DFT results

We ran r2SCAN+rVV10 on fluorine-modified β-Si3N4(10-10), obtained from the clean surface by replacing 0.8 N/nm² with 3 F apiece (1.32 nm² cell) (remark: a rebuilt layer, which a real surface needn't reach) and found that its energy of the highest occupied electronic state in the slab's upper half, with the vacuum level at zero is -6.64 eV and its LUMO level of the upper half of the slab relative to vacuum is -3.24 eV.